Simulation summary

Crystal  Symmetry  System  Functional  Remark  Change in relaxed work of separation per Rh atom (bulk-to-surface segregation energy, negative if embrittling) [eV]  Relative change in relaxed work of separation with respect to the pure crystal [%]
cubic aluminum  Fm-3m, cubic  (111) cleavage through a layer of substitutional Rh on Al sites, 3.63 Rh atoms/nm² (1 per 4 primitive surface cells), charge-neutral supercell, cleaved between atomic layers 2.30 Å apart  r2SCAN+rVV10 on r2SCAN geometries  the same calculation in r2SCAN missed its lab check  0.14  3.6
cubic copper  Fm-3m, cubic  (111) cleavage through a layer of substitutional Rh on Cu sites, 4.52 Rh atoms/nm² (1 per 4 primitive surface cells), charge-neutral supercell, cleaved between atomic layers 2.06 Å apart  r2SCAN  this method missed its lab check  0.17  3.8